PBEsol predicts that Pt2SnBi [P-6m2] has a mean atomic volume of 21.3 A^3/atom.
r2SCAN+D4 gives AlGeS [R-3m] a net magnetization of 0.00 μB per atom.
VASP (HSE06 single points, Freysoldt) predicts that F at a three-coordinated site adjacent to Si in HfO2 (Δμ(O) = −3 eV) has a trap depth of the first electron of 0.872 eV, a first-electron optical trap depth of 2.93 eV and an E_binding of 0.433 eV.
PBE predicts that the (111) surface of C15 SrRh2 has a work function of 2.37 eV.
HSE06 gives Hf6CBr12 [R-3] a calculated energy band gap of 0.90 eV.
r²SCAN predicts that BaNbF6 [P-1] has a D_calc of 4.85 g/cc, an energy above the convex hull of competing phases of 33 meV per atom and an E_coh per atom of 5.39 eV atom⁻¹.
VASP (PBEsol with hybrid band edges) gives Cu2O, doped with 10^16 cm⁻³ N, grown at 1100 °C with anion share 0.55 and 10^0 bar of hydrogen, annealed at 600 °C (remark: hydrogen from H2 or its compound with the anion, whichever gives it the lower chemical potential) a log₁₀(compensating charge density/cm⁻³) of 19.68, a log₁₀(solubility/cm⁻³) of 15.88 and a dopant supersaturation of 0.0319 eV.
r²SCAN predicts that K3GaO3 [C2/m] has a mean atomic volume of 17.7 A^3/atom.
HSE06 with charge correction, band edges from PBE+U shifted to HSE06 predicts that Ca in 100 nm of Ga21In15N36, doped to 3e16 cm⁻³ has a defect level position above Ev of 0.4775 eV.
r²SCAN gives CaMgS2 [Fd-3m] a formation energy per atom of -2.04 eV atom⁻¹.
r2SCAN+rVV10 gives Cu3I2Cl [P21/c] a mean atomic volume of 24.1 A^3/atom.
r2SCAN+rVV10 gives BiScGeTe4 [P2_1/m] an exfoliation energy (E_exf) of 28.9 meV Å⁻² and an exfoliation energy without dispersion correction of 13.1 meV Å⁻².
optB86b-vdW gives TaTeSe4 [Cmc2_1] a net magnetization of 0.00 μB per atom.
PBEsol predicts that a 2:1 mixed CH3/CN monolayer on +1% strained Si(111) has a grafting energy (ΔE_graft) of 0.112 eV per site.
r²SCAN gives TaCo2Ni [Ama2] a formation energy per atom of -0.18 eV atom⁻¹.
PBEsol predicts that Pt2PbSn [P-6m2] has a formation energy per atom of -0.38 eV atom⁻¹.
r2SCAN+rVV10 gives ZnPdF6 [R-3] a D_calc of 5.08 g/cc, an energy above the convex hull of competing phases of -80 meV per atom and an E_coh per atom of 3.36 eV atom⁻¹. Experimentally, it has a density of 4.9 g/cm³ (LiSbF6 type, X-ray).
r²SCAN predicts that PrNiSi [I4_1md] has a mean atomic volume of 19.8 A^3/atom.
r2SCAN+rVV10 gives ordered ZnTe0.2Se0.8 [I-4] a net magnetization of 0.00 μB per atom.
r2SCAN+rVV10 gives BaCaSb [I4/mmm] a mean atomic volume of 37.2 A^3/atom.
r²SCAN predicts that wurtzite AlP [P63mc] has a clamped-ion permittivity ε∞ computed with the r2SCAN functional of 7.37. As measured, AlP (cubic, F-43m) has an electronic permittivity of 7.6.
r²SCAN gives LiNbO3-type ZnSnO3 [R3c] a net magnetization of 0.00 μB per atom.
r²SCAN predicts that the (0001) surface of AcGaGe [P6/mmm] has a specific surface energy of 1.29 J m-2.
VASP (PBEsol) predicts that zinc-doped GaSb with a dopant concentration of 10^19.52 cm⁻³, grown at 650 °C and anion share 0.5 has a log10 of the hole concentration in cm⁻³ of 19.64, an acceptor energy level of 0.0105 eV, a log₁₀(compensating charge density/cm⁻³) of 14.69, a log₁₀(solubility/cm⁻³) of 20.66 and a dopant supersaturation of -0.607 eV.